{"formula": "zinc-blende BN", "case": "Co-on-B substitution, charge 0, spin 1, about Cs symmetry, nucleus: N with 3 B at 1.51 to 1.55 Å and 1 Co at 1.78 Å, 1.78 Å from the atom with the most spin, mean of 2 alike", "xc": "PBEsol on HSE06 geometries", "isotropic ¹⁴N hyperfine coupling a [MHz]": 1.97, "axial ¹⁴N hyperfine coupling b (A∥ = a + 2b) [MHz]": 2.72, "quadrupole coupling eQVzz/h of ¹⁴N [MHz]": -0.67, "net spin on the atom (in its Voronoi cell) [electrons]": 0.098}
{"formula": "wurtzite AlN", "case": "Si-on-Al substitution complexed with an Al vacancy defect, charge 0, spin 1, about C1 symmetry, nucleus: N with 3 Al at 1.87 to 1.89 Å, with the most spin", "xc": "r2SCAN on HSE06 geometries", "remark": "in a test radical the isotropic part was over 25% off the all-electron value", "isotropic ¹⁴N hyperfine coupling a [MHz]": 24.9, "axial ¹⁴N hyperfine coupling b (A∥ = a + 2b) [MHz]": 17.5}